KBaScMoO6 (F-43m) by HSEsol => net magnetization 0.00 Bohr magnetons per atom
trigonal Ti2InO (P-3m1, no. 164) by DFT-r2SCAN => net magnetization 0.00 Bohr magnetons per atom